First-principles data

According to GLLB-SC, MgCdZnHgSe4 in Pmm2 (1 + 1 superlattice) has an electron band mass of 0.11 m0. At the WC level, ZrNi2Si2 (zirconium nickel silicide) in I4/mmm (remark: doubtful: it includes the strain energy of another functional's geometry) shows a formation energy per atom of -0.9 eV per atom. According to DFT-LDA, MoWSiGe3 in Cm (2 + 2 superlattice) has an average DOS within approximately ±0.4 eV of the Fermi level of 0.229 states/eV per atom. According to DFT (PBEsol), LaCeAu2Sb2Bi2 in Pmm2 (m/n superlattice, m = 1, n = 1) has a spin polarization around the Fermi energy of 30.88 % and a maximum local spin moment of 0.391 Bohr magnetons. At the r2SCAN meta-GGA level, BaLaCuSe3 (barium lanthanum copper selenide) in P21/m shows an electron band mass of 0.57 m0. At the r2SCAN meta-GGA level, Ti2TaMoGeSi in Pm (m/n superlattice, m = 2, n = 2) shows a Ta–neighbour distance averaged over the 5 closest atoms of 2.671 Å and a Mo–neighbour distance averaged over the 5 closest atoms of 2.611 Å. According to r2SCAN+D3(BJ), AuSF in C2/m has an average DOS within approximately ±0.4 eV of the Fermi level of 0.494 states/eV per atom. According to PET-MAD-S 1.6 (machine-learned potential), La4MgAgPb2 intermetallic in P4/mmm (m/n superlattice, m = 3, n = 3) (remark: doubtful: it relaxed to a cell whose proportions differ from the given one's by over 8%) has an atomic volume of 31 Å³ per atom.